YSc$_{2}$InN$_{4}$ (I$\bar{4}$m2) was studied in PET-MAD-S 1.6 (machine-learned potential), where its average volume per atom equals 12.6 Å^3/atom.
Within PET-MAD-S 1.6 (machine-learned potential), ZrSi$_{3}$C$_{4}$ (P3m1) is found to have an average volume per atom of 11.8 Å^3/atom.